DFT results

With HSE, we obtain for Cs8CmO6 (space group P-1) a calculated smallest direct gap of 1.86 eV and a calculated Eg (with SOC) of 1.79 eV.
Calculations on InSI (space group P2_1/c) with r2SCAN+rVV10 yield a calculated smallest direct gap of 2.38 eV and a calculated Eg (with SOC) of 2.15 eV.
With HSE, we obtain for C3H3O3F4 (space group C2/c) a calculated smallest direct gap of 6.71 eV and a calculated Eg (with SOC) of 6.65 eV.
With HSE, we obtain for Li4CuAuSb2 (space group P-4m2) a calculated smallest direct gap of 0.61 eV, a calculated Eg (with SOC) of 0.13 eV and a calculated minimum vertical band gap in the presence of SOC of 0.44 eV.
Calculations on FrYbMnSe3 (space group Cmcm) with HSE yield a calculated smallest direct gap of 1.10 eV.
Calculations on Y2MnO2Se2 (space group Cmc2_1) with r²SCAN yield a calculated smallest direct gap of 1.84 eV.
With HSE, we obtain for ErZnAsO (space group P4/nmm) (remark: 4f levels left out) a calculated smallest direct gap of 1.76 eV.
With HSE, we obtain for C6H4B2O4 (space group Pbca) a calculated smallest direct gap of 4.80 eV and a calculated Eg (with SOC) of 4.80 eV.
With HSE, we obtain for CsRbTcF6 (space group P-31c) a calculated smallest direct gap of 5.91 eV.
Calculations on C3H13Cl2N3OPt (space group P-1) with HSE yield a calculated smallest direct gap of 3.48 eV, a calculated Eg (with SOC) of 3.32 eV and a calculated minimum vertical band gap in the presence of SOC of 3.39 eV.
With HSE, we obtain for Rb2K3S3 (space group I4/m) a calculated smallest direct gap of 2.79 eV and a calculated Eg (with SOC) of 2.68 eV.
With HSE, we obtain for CrPS4 (space group C2/m) a calculated smallest direct gap of 0.71 eV. As measured, CrPS4 (C2) has an optical gap of 2.0 eV (few-layer flake, direct-type Tauc plot, charge-transfer edge, differential reflectance Tauc plot).
With HSE, we obtain for CaCrTi(PO4)3 (space group R3c) a calculated smallest direct gap of 3.94 eV.
With HSE, we obtain for Ba3SrPa2O9 (space group C2) a calculated smallest direct gap of 5.28 eV, a calculated Eg (with SOC) of 4.83 eV and a calculated minimum vertical band gap in the presence of SOC of 4.92 eV.
With HSE, we obtain for Ba2TeS (space group P4/mmm) a calculated smallest direct gap of 2.50 eV, a calculated Eg (with SOC) of 2.22 eV and a calculated minimum vertical band gap in the presence of SOC of 2.22 eV.
Calculations on Ba2HfO4 (space group Pbam) with HSE yield a calculated smallest direct gap of 4.46 eV, a calculated Eg (with SOC) of 4.40 eV and a calculated minimum vertical band gap in the presence of SOC of 4.45 eV.